Calculated properties

Q: What does PET-OMat-S (machine-learned potential) give for Sn2STe (space group R-3m, No. 166) (remark: doubtful: it includes the strain energy of another functional's geometry)?
A: The relative energy E_rel (reference: Amm2 structure) is -47.91 meV/atom.

Task: estimate the r2SCAN result for WIr2Co (space group I4/mmm).
Answer: relative energy E_rel (reference: Amm2 structure) 3.23 meV/atom, ν_VRH 0.275, polycrystalline P-wave velocity 5.421 km s⁻¹, polycrystalline transverse sound velocity 3.020 km s⁻¹ and Θ_D (elastic) 417.2 K

Task: estimate the r²SCAN+rVV10 result for SnHgSeTe (space group R3m, No. 160) (remark: doubtful).
Answer: relative energy E_rel (reference: Amm2 structure) -83.94 meV/atom

Task: estimate the WC result for TaBiCa2O6 (space group Fm-3m, No. 225) (remark: doubtful: it includes the strain energy of another functional's geometry).
Answer: relative energy E_rel (reference: Amm2 structure) 141.2 meV/atom

Task: estimate the PBEsol result for Ti2LaKO6 (space group Amm2, No. 38) (started as Cm).
Answer: relative energy E_rel (reference: Amm2 structure) 0.00 meV/atom

Q: What does PET-OMAD-S (machine-learned potential) give for SnGe (space group F-43m)?
A: The relative energy E_rel (reference: Amm2 structure) is -81.44 meV/atom.